Hf3RuCu2 in P4/mmm, Ru(Cu)×, 24-atom cell by r2SCAN meta-GGA → electronic density of states near the Fermi level (within about 0.4 eV) 0.673 states/eV per atom
Ti5NbAl2C4 in P-3m1, Pb(Al), 25% Pb by r2SCAN+SOC → electronic density of states near the Fermi level (within about 0.4 eV) 0.326 states/eV per atom